DFT results

The Nb_Ta defect in TaW (P4/nmm, No. 129) (1 of 16 replaced) was studied in PET-OMat-S (machine-learned potential), where its substitution energy equals 0.09 eV.
The (010) surface of La2IrPd (Amm2) (5.9 Å film) was studied in DFT (r2SCAN), where its density of states within about 0.2 eV of the Fermi level equals 0.659 states/eV per atom.
A (010)-oriented surface of SrAu2SnSe4 (I222, No. 23) (11.8 Å slab) was studied in hybrid DFT (HSE06), where its ionization energy equals 5.47 eV.
Within DFT (r2SCAN), a neutral Au-on-Ni antisite (next to 1 Au, 7 In and 3 Ni) in PdNiAuIn2 (P3m1) (30-atom cell, from the pure elements) is found to have a formation energy of -0.21 eV.